dissociation of adsorbed CH$_{2}$CCH$_{2}$O into adsorbed CH$_{2}$CCH$_{2}$ and O on Co(0001) by RPBE//rev-vdW-DF2 → activation barrier relative to the adsorbed reactant 0.50 eV
HN(CH3)2 adsorbed on Al-terminated NiAl(100) by rev-vdW-DF2 → ΔE$_{ZPE}$ upon adsorption 0.07 eV, total net Bader charge summed over the adsorbate atoms -0.16 e, change in work function due to adsorption of one adsorbate per 1.0 nm² -0.91 eV, wavenumber of the stiffest harmonic adsorbate mode 3206 1/cm
Zr(NMe2)4 adsorbed on fluorinated bixbyite In2O3(111), with 3.4 bridging F per nm², associative (non-dissociative) adsorption at 0.56 nm⁻² by r2SCAN+rVV10 (remark: a bond of the surface opens) → E$_{def}$(surface) 1.33 eV, distortion energy of the adsorbate, E$_{dist}$,ads 1.87 eV, interaction term of the adsorption energy, with adsorbate and surface in their deformed geometries -6.37 eV, E$_{ads}$,nl (nonlocal dispersion part of the adsorption energy) -1.00 eV
hydroxylated wurtzite ZnO(0001), with 5.6 bridging OH per nm², reaction O-H* + Zn(iPr)2 → O-Zn(iPr)* + C3H8 (first ligand exchange), 1.08 nm² cell by rev-vdW-DF2//r2SCAN+rVV10 (remark: r2SCAN+rVV10 missed its lab check on barriers; a barrierless path may exist; a lower path may exist; the polar slab has an unscreened field) → barrier height referenced to the adsorbed state 0.43 eV, transition-state energy relative to the separated reactants -0.50 eV, ΔE‡_rev (adsorbed products) 1.33 eV, energetic span of the reaction path, desorption included (largest rise from any state to a later one) 0.43 eV
a-In–Ga–Zn–O with cation ratio In:Ga:Zn = 3:2:1, In atom (with a share of the trapped electrons; neighbours O at 2.16, 2.17, 2.21, 2.22 and 2.28 Å; nearest metal In at 2.92 Å; 4.47 Å from the defect) at interstitial H (charge -1; as a hydroxyl; nearest metals Ga at 2.3 Å, Ga at 2.5 Å, In at 2.6 Å, In at 3.1 Å and In at 3.2 Å) by LAK ΔSCF on r2SCAN geometries (remark: not checked against measurements; a learned potential made the glass; metals trap two of the electrons, and in HSE06 such forms are almost never as stable as charge +1; includes a lasting rearrangement of the glass; without the cell's charged background, about 0.2 eV higher per unit of positive charge) → In 3d binding energy relative to the average for indium in the defect-free film -0.40 eV
HfO$_{2}$ (amorphous, 6.7 surface F per nm²), C atom (bonded to H and 2 C) of intact adsorbed hexafluoroacetylacetone (enol), surface concentration Γ = 0.84 nm⁻² by PBEsol ΔSCF on r2SCAN+rVV10 geometries (remark: not checked against measurements; one small patch, and a learned potential made the glass; the surface is metastable, as it has a lower form; a bond of the surface opens) → C 1s XPS chemical shift with respect to gaseous hfacH (C bonded to H and 2 C) -1.34 eV
HfSiO4 (I41/amd), N on O's site next to interstitial H, charge +2, atom: O with 1 N at 1.51 Å, 1 Si at 1.75 Å and 2 Hf at 2.42 to 2.43 Å, 1.5 Å from the defect by r2SCAN → QTAIM atomic charge of O in the ground state -1.02 e, Bader charge difference Δq of O (defective minus pristine crystal) 0.46 e
gallium mononitride, interstitial Be atom (Be$_\text{i}$), charge +2, C3v symmetry, local vibrational mode: the highest of 3, 2-fold degenerate by r2SCAN → mode kinetic energy fraction on the defect Be 0.63, proportion of the vibrational mode's kinetic energy carried by an N neighbour 1.68 Å away from the Be of the defect (greatest share of 3 such neighbours) 0.08, fraction of the mode's kinetic energy on an N atom 1.68 Å from the defect's Be (2nd largest fraction among 3 such atoms) 0.07, fraction of the mode's kinetic energy on an N atom 1.68 Å from the defect's Be (3rd largest fraction among 3 such atoms) 0.07